- α-quartz SiO₂, P incorporated on the O sublattice, 0 charge state, S = 1/2, symmetry close to C1: r2SCAN on HSE06 geometries total net spin on oxygen atoms 0.18 electrons, total net spin on phosphorus atoms 0.78 electrons, total net spin on silicon atoms 0.04 electrons
- amorphous InGaZnO4 (cooled at 3 K/ps), O atom (bonded to 2 In, 1 Ga and 1 Zn at 1.88 to 2.26 Å), defect-free, quenched sample 7: LAK on r2SCAN geometries (remark: such values missed their lab check; a learned potential made the glass) nuclear quadrupole coupling constant C_Q of ¹⁷O -2.33 MHz
- hydroxylated monoclinic HfO2(001), with 7.6 bridging OH per nm², etch step *Hf + *OH + HF(g) + H2O(g) → *Hf-F + H2O(g) + H2O(g) (HF turning OH into H2O, with H2O as the proton's relay), 1.06 nm² cell: r2SCAN+rVV10 change in zero-point energy from the adsorbed state to the transition state -0.03 eV, ZPE correction to ETS (referenced to separated reactants) 0.14 eV, zero-point correction to the joint adsorption energy of both molecules before they react 0.17 eV, ZPE correction to the reaction energy (separated reactants → separated products) 0.00 eV
- Mo in Im3̄m, vacancy-trapped argon, argon with 14 Mo in its first coordination shell: r²SCAN net Bader charge of argon -0.31 e, Ar Bader volume 14.3 Å³
- β-Si3N4(0001) with 6.0 NH2 and 6.0 NH per nm², etch step (*N)ZrF3 + H2O(g) → *NH + ZrF3(OH)(g) (H2O breaking the last Zr-N back bond; once the site has reacted with 2 HF; Zr in place of the reacting Si atom; the site also has a dative bond to *NH2), 1.50 nm² cell: HSE06-D3(BJ)//r2SCAN+rVV10 with a ωB97M-V cluster correction (remark: not checked against measurements) adsorption energy of the pre-reaction complex (negative if exothermic) -0.51 eV, ΣE(isolated products) − ΣE(isolated reactants) 1.00 eV, reaction energy before product desorption (relative to isolated reactants) -0.90 eV, energy required to desorb the volatile reaction product 1.90 eV
- clean (0001) facet of Ru, reaction Ru(cymene)(chd) → C16H21Ru* + H* (by C-H scission; Ru(cymene)(chd) = (1,3-cyclohexadiene)(p-cymene)ruthenium) at a full inhibitor layer of (dimethylamino)trimethylsilane (bound by SiMe3(NMe2) → SiC5H14N* + ½ H2; 1.9 per nm²), 1.57 nm² periodic slab, gas held at 10 Pa: transition-state theory on r2SCAN+rVV10 (remark: not checked against measurements; assumes that the H is carried off; the inhibitors move aside, over an unknown barrier; with estimated vibrations) log10 of the net turnover frequency in s⁻¹ at 150 °C, neglecting competing reactions -8.8, log10 of the net turnover frequency in s⁻¹ at 250 °C, neglecting competing reactions -7.7, log10 of the net turnover frequency in s⁻¹ at 350 °C, neglecting competing reactions -6.9
- gas-phase reaction HfCp2Cl2 + Si(NH2)4 → Hf(NHSi(NH2)3)CpCl2 + CpH, second reactant: a molecular model of an amino group; surface modeled: silicon nitride: ωB97X-D3(BJ) (remark: another of the model's groups binds in the highest saddle, which may lie too low) molar activation entropy from infinitely separated reactants along the singlet reaction path at 1 bar and 298 K -198.0 J/(mol K), ZPE correction to the singlet barrier height measured from the isolated reactants -6.4 kJ/mol
- dissociation step *CHCHO → *HCO + *CH on the (111) facet of Cu: r2SCAN+rVV10//rev-vdW-DF2 (remark: the same calculation in rev-vdW-DF2 missed its lab check) forward activation barrier from the adsorbed reactant 1.89 eV
- Si(100)-2×1:H, with a single H on every dimer atom, reaction Si-H* + PH2(tBu) → Si-PH(tBu)* + H2 (PH2(tBu) = (tert-butyl)phosphine), simulation cell cross-section 1.18 nm²: ωB97M-V//r2SCAN+rVV10 (remark: not checked against measurements; the gaseous product is hardly bound there) reaction energy with the products still adsorbed, referenced to the separated reactants -0.09 eV